Relaxed structures from a DFT study of these cases, among others:
- the reaction Zr(NMe2)3* + F* + HNMe2(g) → Zr(NMe2)4* + HF(g) at the added Zr atom (originally bonded to 6 F) on β-ZrF4(100) with one added ZrF4 unit
- the reaction Zr(NMe2)4* → Zr(NMe2)4(g) at the added Zr atom (originally bonded to 6 F) on β-ZrF4(100) with one added ZrF4 unit
- the reaction Zr* + 4 F* → ZrF4(g) at the added Zr atom (originally bonded to 6 F) on β-ZrF4(100) with one added ZrF4 unit
- the reaction Zr* + 4 F* + 4 HNMe2(g) → Zr(NMe2)4(g) + 4 HF(g) at the added Zr atom (originally bonded to 6 F) on β-ZrF4(100) with one added ZrF4 unit
- the etch reaction ZrF4(s) + 4 HNMe2(g) → Zr(NMe2)4(g) + 4 HF(g) of bulk ZrF4 (C2/c)
- the reaction Zr(NMe2)3* + F* + Ga(NMe2)3(g) → Zr(NMe2)4* + GaF(NMe2)2(g) at the added Zr atom (originally bonded to 6 F) on β-ZrF4(100) with one added ZrF4 unit
- the reaction Zr* + 4 F* + 4 Ga(NMe2)3(g) → Zr(NMe2)4(g) + 4 GaF(NMe2)2(g) at the added Zr atom (originally bonded to 6 F) on β-ZrF4(100) with one added ZrF4 unit
- the added Zr atom (originally bonded to 6 F) carrying 3 NMe2 (the surface has 3 F fewer) on β-ZrF4(100) with one added ZrF4 unit

They can include metastable forms and reference structures, such as a clean host or a free molecule. Learned potentials proposed many of the starting structures, and made any amorphous part.

A slab (C8F128H24N4Zr33), relaxed in r2SCAN+rVV10 with the first 54 atoms held:
197
Lattice="12.5928 0 0 3.1541 12.1914 0 0 0 35" pbc="T T F"
F 8.293 0.229 6.013
F 3.203 1.425 6
F 3.574 6.325 6.014
F 11.076 7.521 6
F 10.513 4.226 6.604
F 6.764 6.041 6.618
F 5.794 10.322 6.604
F 14.638 12.137 6.617
F 1.495 4.386 6.896
F 9.369 10.482 6.896
F 5.878 0.895 7.079
F 13.751 6.991 7.079
F 4.005 3.724 7.285
F 11.879 9.819 7.285
Zr 4.113 1.719 7.613
Zr 2.83 5.574 7.57
Zr 11.987 7.815 7.613
Zr 10.704 11.67 7.57
F 10.845 2.102 8.087
F 6.126 8.197 8.088
F 8.74 5.354 8.188
F 4.021 11.45 8.188
F 11.486 5.972 8.32
F 6.767 12.068 8.32
F 4.787 5.819 8.4
F 12.66 11.915 8.4
Zr 11.532 0.152 8.48
Zr 10.416 4.125 8.471
Zr 6.812 6.248 8.48
Zr 5.697 10.221 8.471
F 7.436 0.999 9.049
F 2.662 2.151 9
F 2.717 7.094 9.049
F 10.536 8.247 9.001
F 0.376 1.393 9.327
F 5.309 2.244 9.284
F 8.855 3.015 9.265
F 12.305 3.808 9.312
F 6.688 4.335 9.289
F 8.249 7.488 9.327
F 13.182 8.34 9.285
F 4.135 9.111 9.265
F 7.586 9.904 9.312
F 14.561 10.431 9.289
F 2.225 4.56 9.396
F 10.1 10.656 9.396
F 10.72 0.757 10.428
Zr 7.088 2.545 10.386
Zr 1.327 2.974 10.4
F 10.132 5.055 10.414
F 6.001 6.853 10.428
Zr 2.369 8.641 10.386
Zr 9.201 9.069 10.4
F 5.413 11.15 10.414
F 1.835 1.193 11.45
F 14.072 7.047 11.435
F 6.205 0.972 11.467
F 8.638 1.633 11.488
F 3.104 3.351 11.467
F 5.612 3.493 11.527
F 8.029 4.04 11.474
F 9.713 7.29 11.457
F 3.917 7.739 11.503
F 10.973 9.437 11.477
F 3.307 10.152 11.472
F 8.668 10.742 11.541
F 12.284 2.452 11.551
F 13.405 4.635 11.561
F 7.569 8.549 11.566
F 13.498 9.567 11.553
Zr 9.388 5.393 12.347
F 7.498 6.18 12.345
Zr 4.665 11.483 12.34
F 12.212 0.096 12.391
Zr 10.603 1.466 12.362
F 10.294 3.484 12.356
Zr 5.894 7.56 12.374
F 5.583 9.583 12.365
F 5.096 5.694 12.785
F 11.395 5.681 12.787
F 6.667 11.787 12.774
F 12.963 11.784 12.753
Zr 4.303 3.808 13.14
F 2.7 5.194 13.149
F 10.565 11.284 13.095
F 4.618 1.789 13.185
Zr 13.41 6.006 13.163
F 12.459 7.885 13.162
Zr 12.165 9.914 13.165
Zr 8.677 12.071 13.178
F 2.613 2.816 13.939
F 2.177 7.407 13.943
F 1.506 0.639 13.961
F 6.895 1.219 14.03
F 9.296 1.795 13.981
F 11.81 1.944 14.042
F 6.267 3.638 14
F 8.68 4.319 14.033
F 9.371 6.733 13.99
F 4.613 7.929 14.01
F 10.498 8.953 14.014
F 8.356 10.157 14.04
F 13.08 4.092 14.068
F 7.111 7.915 14.067
F 14.085 9.762 14.065
F 3.977 10.415 14.057
F 4.842 0.185 15.139
Zr 0.995 2.314 15.094
Zr 7.807 2.735 15.11
F 4.162 4.458 15.083
F 12.758 6.315 15.127
Zr 3.105 8.851 15.141
F 11.988 10.685 15.098
Zr 8.844 8.407 15.162
F 12.687 0.751 16.098
F 3.434 6.936 16.087
F 8.228 0.97 16.237
F 2.622 1.418 16.212
F 6.035 2.277 16.222
F 9.581 3.104 16.196
F 1.916 3.856 16.203
F 10.566 7.593 16.176
F 13.973 8.342 16.274
F 7.354 9.132 16.329
F 9.731 9.991 16.291
F 7.443 4.305 16.398
F 8.22 6.797 16.391
F 4.735 9.035 16.44
F 15.252 10.427 16.368
F 12.228 3.129 16.52
Zr 3.356 5.109 17.009
F 5.385 5.541 16.975
Zr 12.411 7.27 17.043
Zr 11.225 11.234 17.049
Zr 4.511 1.153 17.072
F 13.243 11.644 17.147
F 11.372 5.438 17.244
F 6.247 0.023 17.43
F 4.039 3.188 17.43
F 14.059 5.989 17.388
F 11.952 9.29 17.404
F 6.892 11.455 17.381
Zr 10.764 3.585 17.867
Zr 7.218 5.745 17.936
F 4.501 11.15 17.858
Zr 15.2 11.993 17.878
Zr 6.025 9.659 18.028
F 6.142 7.542 18.116
F 10.667 1.592 18.165
F 9.055 4.571 18.331
F 0.456 1.178 18.78
F 3.548 5.425 18.865
F 12.384 7.23 18.925
F 7.904 9.49 18.942
F 11.317 11.354 18.935
F 4.408 1.189 18.959
F 6.495 4.498 19.165
F 8.197 6.81 19.318
F 14.729 10.87 19.344
F 11.51 3.831 19.58
N 5.178 9.387 19.822
H 4.296 7.488 19.923
H 5.912 11.378 20.009
H 9.183 11.296 20.252
C 4.304 8.43 20.47
H 3.28 8.82 20.505
C 5.222 10.676 20.506
H 4.236 11.149 20.534
H 11.5 6.411 20.838
H 12.249 8.765 20.838
H 5.915 6.162 20.936
Zr 8.3 8.547 20.88
H 4.917 0.141 21.15
N 10.268 8.106 21.119
H 9.809 6.046 21.197
H 11.082 10.046 21.16
C 8.795 11.514 21.251
C 10.633 6.729 21.423
C 11.353 9.022 21.414
H 4.633 8.235 21.497
H 5.603 10.555 21.523
C 6.383 6.142 21.918
N 8.186 10.341 21.853
H 9.636 11.886 21.854
H 6.891 5.172 22.024
N 7.304 7.239 22.083
H 10.887 6.611 22.486
H 11.621 8.991 22.482
H 5.578 6.175 22.666
H 6.929 11.503 23.088
C 7.632 10.659 23.151
C 7.94 7.218 23.391
H 8.726 7.981 23.461
H 8.409 6.246 23.595
H 7.095 9.806 23.568
H 8.417 10.954 23.863
H 7.219 7.422 24.195
